DFT results

C2Si3 (No. 74) | LAK (remark: doubtful: it includes the strain energy of another functional's geometry) | E_f 0.44 eV atom⁻¹
ScBiCu2Se4 (No. 38) | DFT-r2SCAN | E_f -0.67 eV atom⁻¹
ZrS2 (No. 166) | rev-vdW-DF2 | E_f -1.71 eV atom⁻¹ [experiment: ZrS2 (P-3m1): formation enthalpy = -135.3 kcal/mol (298 K)]
UIr2Si2 (I4/mmm) | MACE-MPA-0 (machine-learned potential) | E_f -0.78 eV atom⁻¹